alpha-Al2O3 in R-3c, N on O's site next to Zr on Al's site
functional: r²SCAN
metastable (2+/3+) triple donor level above the valence band: -0.29 eV